DFT-PBEsol run on ScInS2(11-20) (P6_3/mmc, hexagonal), slab thickness = 3.7 Å finished: CBM depth below vacuum = 3.48 eV
DFT-HSE06 run on Li4TeO5 (P-1, triclinic), O-site S (S_O) (site 5 of 5), 1 out of 20 finished: substitutional energy = 3.40 eV
HSEsol run on aluminium selenide (Al2Se3), film, in (110) orientation,, ~7 Å thick, outermost Se replaced by S finished: CBM depth below vacuum = 3.76 eV
DFT-HSE06 run on MgVN2(11-20) (R-3m, rhombohedral), slab thickness = 8.7 Å finished: valence band maximum below the vacuum level = 3.65 eV
HSE12s run on HgZn3S3Te (P3m1), P substituting for Te, 1 in 4 (remark: doubtful) finished: computed max. energy gap near EF = 0.825 eV, cell spin magnetic moment = 0.000 μB, maximum spin magnetic moment on a single atom = 0.000 μB
GAM run on RbLiCd3O4(010) (Cm, monoclinic), slab thickness = 3.7 Å (remark: doubtful: it includes the strain energy of another functional's geometry) finished: specific surface energy = 0.41 J m⁻²
DFT-r2SCAN run on Li2TlMnBr6(100) (P-1, triclinic), slab thickness = 5.2 Å finished: specific surface energy = 0.15 J m⁻²
rMS-RPBEl run on Zr2Ti2CrN5 (I4/mmm, tetragonal) finished: total magnetic moment per atom = 0.27 Bohr magnetons per atom
PET-OMat-S (machine-learned potential) run on Ta3Mo5 (Im-3m, cubic), neutral interstitial H (H_i), supercell size: 32 atoms, chemical potential limit: Ta-rich finished: formation enthalpy = 0.04 eV
DFT-r2SCAN run on Sr3In3SnGe2H3 (R3, rhombohedral) finished: formation energy per atom = -0.50 eV atom⁻¹
r2SCAN+D3(BJ) run on Hf5Zr2C3N4 (Cm, monoclinic) finished: near-Fermi-level density of states (DOS, window half-width ≈ 0.4 eV) = 0.228 states/eV per atom
DFT-PBEsol run on BaAgBiTe3(010) (P2_1/m, monoclinic), slab thickness = 9.0 Å finished: valence band maximum below the vacuum level = 4.70 eV
DFT-HSE06 run on RbK2I3(11-20) (P-3m1, trigonal), slab thickness = 12.6 Å finished: mean nearest-neighbour (NN) spacing = 3.525 angstrom, vertical distance between the film's topmost and bottommost nuclei = 10.27 angstrom, minimum distance between any two atoms = 3.446 angstrom
DFT-r2SCAN run on La5Pd5Zn2 (C2/m, monoclinic), neutral Zn vacancy (V_Zn), supercell size: 36 atoms, reference: pure elements finished: formation enthalpy = 0.80 eV
r2SCAN+SOC run on CaRuZn (C2/m, monoclinic), Ca-site Sr (Sr_Ca), 1 out of 12 (remark: doubtful: it includes the strain energy of another functional's geometry) finished: substitutional energy = 0.63 eV
DFT-PBEsol run on Ru3Rh2Co7 (P3m1, trigonal), Ru-site Ag (Ag_Ru) (site 1 of 3), 11.1% Ag doping finished: lattice constant a = 2.605 angstrom, lattice parameter c = 24.43 angstrom, ⟨d⟩ from the doped site to its 12 NNs = 2.611 angstrom, change in average atomic volume = 1.160 %
PET-OMat-S (machine-learned potential) run on Rb2CuAuIBr5 (Fmm2) (remark: doubtful: the cell and its end members may not have kept one structure) finished: formation energy referenced to the I4/mmm phases of Rb2CuAuI6 and Rb2CuAuBr6 = -2.498 meV per atom
DFT-PBEsol run on WPt3 (P63/mmc), Ta substituting for W, 1 in 6 finished: substitutional energy = -1.95 eV
DFT-HSE06 run on Pb2SeTe (P2/m), (110) surface, 7.7 Å film finished: CBM depth below vacuum = 3.89 eV
optPBE-vdW run on La2Ru2Zn (C2/m), neutral Zn interstitial, 30-atom cell, from the pure elements (remark: doubtful: it includes the strain energy of another functional's geometry) finished: formation enthalpy = 1.84 eV
DFT-PBEsol run on zinc silicate phase II, Zn-site Te (Te_Zn), 1 out of 8 (remark: doubtful: the result may have an error that comes from the set-up or the analysis) finished: ⟨d⟩ from the doped site to its 4 NNs = 2.312 angstrom
DFT-r2SCAN run on FeCu2Al4(101) (I4/mmm, tetragonal), slab thickness = 11.5 Å finished: workfunction = 4.55 eV
r2SCAN+SOC run on RuRh(0001) (P-3m1, trigonal), slab thickness = 17.1 Å (remark: doubtful: it includes the strain energy of another functional's geometry) finished: specific surface energy = 2.04 J m⁻²
DFT-HSE06 run on Sc2Ni3Si (P63/mmc), neutral Sc vacancy, 36-atom cell finished: near-Fermi-level density of states (DOS, window half-width ≈ 0.4 eV) = 0.396 states/eV per atom
optB88-vdW run on TiPtCuAl(110) (F-43m, cubic), slab thickness = 8.6 Å (remark: doubtful: it includes the strain energy of another functional's geometry) finished: specific surface energy = 1.80 J m⁻²
DFT-r2SCAN run on MgLa2FeO6 (R-3, rhombohedral), neutral native O interstitial (O_i), supercell size: 40 atoms, reference: pure elements (remark: doubtful) finished: formation enthalpy = 1.46 eV
r2SCAN+rVV10 run on orthorhombic thallium(I) bromide, ultrathin sheet, 2-layer stack finished: mean nearest-neighbour (NN) spacing = 3.087 angstrom, thickness d from the bottommost to the topmost atom = 9.639 angstrom, mean layer spacing = 6.167 angstrom
DFT-PBEsol run on CoNiCuAl2 (P3m1, trigonal), neutral Cu vacancy (V_Cu), 30-atom simulation cell finished: near-Fermi-level density of states (DOS, window half-width ≈ 0.4 eV) = 0.623 states/eV per atom
DFT-PBEsol run on ThCd2 (P6/mmm, hexagonal) finished: V/N = 24.3 Å³/atom
BEEF-vdW run on YAg6Al4 (P-6m2, hexagonal), Ag-site Pb (Pb_Ag) (4-fold site), 1 out of 18 finished: near-Fermi-level density of states (DOS, window half-width ≈ 0.4 eV) = 0.290 states/eV per atom
DFT-r2SCAN run on SrCaLaFe3O9 (P3m1, trigonal) finished: total magnetic moment per atom = 0.79 Bohr magnetons per atom
DFT-PBEsol run on Mg5In (C2), Zn substituting for Mg (site 5 of 5), 1 in 50 finished: substitutional energy = 0.16 eV